DFT results

AsIn₃NP (space group No. 156), under 2 GPa by HSEsol → density of states within about 0.2 eV of the Fermi level 0.079 states/eV per atom
C₂MoTa₂W (space group No. 156) by DFT (LDA) → density of states within about 0.2 eV of the Fermi level 0.383 states/eV per atom
Au₂HfZr (space group No. 47) by hybrid DFT (HSE06) → density of states within about 0.2 eV of the Fermi level 0.773 states/eV per atom, mean Fermi velocity 5.868 10⁵ m/s
Zr4TiIn (space group P4/mmm) by hybrid DFT (HSE06) → density of states within about 0.2 eV of the Fermi level 0.874 states/eV per atom, shear modulus (Hill average) 47.95 GPa, Young's modulus (Hill average) 123.3 GPa, elastic constant C11 169.1 GPa, elastic constant C12 49.26 GPa, elastic constant C13 66.96 GPa